Computed values

[LDA] tetragonal caesium bifluoride(100) surface, d_slab = 6.1 Å (remark: doubtful: it includes the strain energy of another functional's geometry): surface formation energy = 0.27 J/m^2